Relaxed structures from a DFT study of Ni substituting for Ti at the (113) twin boundary in C54 TiSi2

They can include metastable forms and reference structures, such as a clean host or a free molecule. Learned potentials proposed many of the starting structures, and made any amorphous part.

A slab (NiSi96Ti47), relaxed in r2SCAN with the first 20 atoms held:
144
Lattice="9.5151 0 0 3.6002 7.5218 0 0 0 40.75" pbc="T T F"
Si 5.832 3.123 18.405
Si 10.589 3.123 18.405
Si 4.633 6.003 18.535
Si 9.391 6.003 18.535
Ti 3.577 1.875 18.972
Ti 8.335 1.875 18.972
Si 1.158 0.936 19.682
Si 5.915 0.936 19.682
Ti 2.395 4.929 19.682
Ti 7.152 4.929 19.682
Si 4.847 6.037 20.796
Si 9.605 6.037 20.796
Si 2.337 2.722 20.983
Si 7.095 2.722 20.983
Si 7.171 7.128 21.169
Si 11.928 7.128 21.169
Ti 4.743 3.61 21.492
Ti 9.501 3.61 21.492
Ti 1.103 0.764 22.145
Ti 5.861 0.764 22.145
Si 3.615 1.437 6.501
Si 8.372 1.437 6.501
Si 5.986 4.774 6.723
Si 10.743 4.774 6.723
Si 1.204 0.368 7.07
Si 5.961 0.368 7.07
Ti 3.625 3.853 7.303
Ti 8.383 3.853 7.303
Si 5.994 2.652 7.943
Si 10.751 2.652 7.943
Ti 7.215 6.765 7.853
Ti 11.973 6.765 7.853
Si 4.797 5.711 8.592
Si 9.555 5.711 8.592
Si 3.582 1.589 8.893
Si 8.339 1.589 8.893
Si 2.404 4.487 9.41
Si 7.161 4.487 9.41
Ti 1.211 0.486 9.661
Ti 5.969 0.486 9.661
Ti 4.811 3.352 10.213
Ti 9.568 3.352 10.213
Si 7.215 6.82 10.403
Si 11.973 6.82 10.403
Si 2.437 2.229 11.026
Si 7.194 2.229 11.026
Si 4.759 5.723 11.156
Si 9.517 5.723 11.156
Si 4.735 1.112 11.779
Si 9.493 1.112 11.779
Ti 2.406 4.583 11.959
Ti 7.163 4.583 11.959
Ti 5.987 7.487 12.543
Ti 10.744 7.487 12.543
Si 4.802 3.428 12.765
Si 9.559 3.428 12.765
Si 3.64 6.334 13.337
Si 8.398 6.334 13.337
Si 2.36 2.324 13.533
Si 7.118 2.324 13.533
Si 5.945 5.223 14.09
Si 10.702 5.223 14.09
Ti 4.767 1.169 14.315
Ti 9.524 1.169 14.315
Ti 3.587 4.081 14.92
Ti 8.345 4.081 14.92
Si 2.417 0.014 15.095
Si 7.174 0.014 15.095
Si 5.988 2.917 15.717
Si 10.746 2.917 15.717
Si 3.559 6.45 15.858
Si 8.316 6.45 15.858
Si 3.534 1.816 16.439
Si 8.292 1.816 16.439
Ti 5.987 5.264 16.627
Ti 10.744 5.264 16.627
Ti 1.187 0.714 17.243
Ti 5.944 0.714 17.243
Si 3.604 4.074 17.487
Si 8.362 4.074 17.487
Si 7.143 7.067 18.029
Si 11.901 7.067 18.027
Si 2.358 4.873 22.314
Si 7.115 4.874 22.312
Si 8.29 1.9 22.945
Si 3.531 1.902 22.951
Si 4.797 5.927 23.192
Si 9.559 5.928 23.194
Si 5.937 3.076 23.688
Si 10.695 3.076 23.691
Ti 7.149 7.057 23.847
Ti 11.907 7.057 23.852
Ti 3.537 4.165 24.487
Ti 8.295 4.168 24.485
Si 1.138 0.718 24.681
Si 5.891 0.723 24.679
Si 5.935 5.319 25.293
Si 10.69 5.324 25.309
Si 3.589 1.814 25.46
Si 8.344 1.818 25.454
Si 3.603 6.431 26.029
Si 8.363 6.437 26.024
Ti 5.943 2.953 26.235
Ti 10.702 2.956 26.242
Ti 2.358 0.061 26.827
Ti 7.114 0.064 26.814
Si 3.524 4.114 27.029
Si 8.302 4.12 27.018
Si 4.714 1.209 27.639
Si 9.473 1.203 27.614
Si 5.958 5.226 27.765
Si 10.758 5.231 27.802
Si 2.401 2.303 28.388
Si 7.175 2.313 28.369
Ti 3.591 6.368 28.578
Ti 8.344 6.379 28.571
Ti 9.522 3.476 29.148
Ti 4.749 3.465 29.157
Si 7.09 0.013 29.358
Si 5.978 7.493 29.394
Si 7.104 4.608 29.87
Si 2.353 4.61 30.004
Si 9.576 1.124 30.127
Si 4.805 1.083 30.203
Si 4.791 5.689 30.732
Si 9.574 5.758 30.718
Ti 2.459 2.248 30.943
Ti 7.169 2.247 30.934
Ti 11.954 6.867 31.453
Si 4.836 3.37 31.648
Ti 7.139 6.877 31.606
Si 9.449 3.45 31.676
Si 7.271 4.444 32.242
Si 1.171 0.472 32.251
Si 6.018 0.486 32.388
Si 2.219 4.591 32.61
Si 8.512 1.493 33.156
Ni 1.234 2.579 33.223
Ti 4.6 5.621 33.261
Ti 9.385 5.649 33.271
Si 3.578 2.92 33.59
Ti 6.167 2.825 33.757
Si 11.643 6.591 34.049
Si 6.953 5.492 34.238

A slab (NiSi96Ti47), relaxed in r2SCAN with the first 20 atoms held:
144
Lattice="9.5151 0 0 3.6002 7.5218 0 0 0 40.75" pbc="T T F"
Si 5.832 3.123 18.405
Si 10.589 3.123 18.405
Si 4.633 6.003 18.535
Si 9.391 6.003 18.535
Ti 3.577 1.875 18.972
Ti 8.335 1.875 18.972
Si 1.158 0.936 19.682
Si 5.915 0.936 19.682
Ti 2.395 4.929 19.682
Ti 7.152 4.929 19.682
Si 4.847 6.037 20.796
Si 9.605 6.037 20.796
Si 2.337 2.722 20.983
Si 7.095 2.722 20.983
Si 7.171 7.128 21.169
Si 11.928 7.128 21.169
Ti 4.743 3.61 21.492
Ti 9.501 3.61 21.492
Ti 1.103 0.764 22.145
Ti 5.861 0.764 22.145
Si 3.615 1.438 6.501
Si 8.373 1.438 6.501
Si 5.988 4.775 6.723
Si 10.745 4.774 6.723
Si 1.205 0.369 7.07
Si 5.963 0.369 7.07
Ti 3.627 3.854 7.303
Ti 8.384 3.854 7.304
Si 5.996 2.653 7.944
Si 10.753 2.652 7.943
Ti 7.217 6.766 7.853
Ti 11.975 6.766 7.853
Si 4.799 5.712 8.592
Si 9.556 5.712 8.592
Si 3.583 1.589 8.893
Si 8.341 1.589 8.893
Si 2.405 4.487 9.41
Si 7.163 4.487 9.41
Ti 1.213 0.487 9.661
Ti 5.97 0.487 9.661
Ti 4.812 3.353 10.214
Ti 9.57 3.353 10.214
Si 7.217 6.821 10.403
Si 11.974 6.821 10.403
Si 2.438 2.23 11.026
Si 7.196 2.23 11.026
Si 4.761 5.723 11.156
Si 9.518 5.724 11.156
Si 4.737 1.112 11.779
Si 9.494 1.112 11.779
Ti 2.407 4.583 11.959
Ti 7.164 4.583 11.959
Ti 5.988 7.487 12.543
Ti 10.746 7.487 12.543
Si 4.803 3.429 12.765
Si 9.561 3.429 12.765
Si 3.641 6.334 13.337
Si 8.399 6.334 13.337
Si 2.361 2.325 13.533
Si 7.119 2.324 13.533
Si 5.946 5.223 14.09
Si 10.704 5.223 14.09
Ti 4.768 1.169 14.316
Ti 9.525 1.169 14.316
Ti 3.588 4.081 14.92
Ti 8.346 4.081 14.92
Si 2.418 0.014 15.095
Si 7.175 0.014 15.095
Si 5.989 2.918 15.717
Si 10.747 2.917 15.717
Si 3.559 6.45 15.858
Si 8.317 6.45 15.858
Si 3.535 1.816 16.439
Si 8.293 1.816 16.439
Ti 5.987 5.264 16.627
Ti 10.745 5.264 16.627
Ti 1.188 0.714 17.244
Ti 5.945 0.714 17.243
Si 3.605 4.074 17.487
Si 8.363 4.074 17.487
Si 7.144 7.067 18.028
Si 11.901 7.067 18.028
Si 2.359 4.874 22.313
Si 7.115 4.874 22.315
Si 3.532 1.903 22.947
Si 8.288 1.906 22.949
Si 4.798 5.927 23.194
Si 9.552 5.929 23.191
Si 5.935 3.079 23.694
Si 10.693 3.08 23.688
Ti 7.145 7.06 23.848
Ti 11.904 7.062 23.847
Ti 3.536 4.168 24.489
Ti 8.293 4.168 24.491
Si 1.131 0.725 24.677
Si 5.893 0.724 24.681
Si 5.929 5.324 25.311
Si 10.692 5.325 25.29
Si 3.585 1.821 25.457
Si 8.343 1.819 25.459
Si 3.598 6.438 26.022
Si 8.361 6.434 26.018
Ti 5.943 2.957 26.245
Ti 10.7 2.962 26.235
Ti 2.351 0.062 26.812
Ti 7.112 0.071 26.827
Si 3.548 4.121 27.027
Si 8.287 4.122 27.035
Si 4.715 1.21 27.617
Si 9.466 1.217 27.619
Si 5.984 5.222 27.804
Si 10.71 5.238 27.764
Si 2.409 2.317 28.367
Si 7.164 2.318 28.415
Ti 3.578 6.385 28.562
Ti 8.325 6.377 28.554
Ti 4.752 3.467 29.181
Ti 9.521 3.465 29.159
Si 2.313 0.011 29.343
Si 10.707 7.518 29.393
Si 2.316 4.638 29.892
Si 7.128 4.6 30.008
Si 4.791 1.081 30.127
Si 9.557 1.093 30.164
Si 9.562 5.719 30.627
Si 4.787 5.726 30.712
Ti 2.416 2.254 30.923
Ti 7.183 2.21 31.011
Ti 7.087 6.865 31.467
Ti 11.879 6.88 31.601
Si 9.575 3.451 31.676
Si 4.842 3.33 31.765
Si 2.758 4.41 32.209
Si 5.739 0.342 32.336
Si 1.096 0.556 32.334
Si 7.217 4.502 32.545
Ni 9.394 5.641 32.861
Si 3.709 1.494 33.177
Ti 4.786 5.707 33.245
Si 8.646 1.954 33.288
Ti 6.193 2.468 33.657
Ti 1.441 2.919 33.712
Si 11.486 5.534 34.031
Si 7.337 6.419 34.009
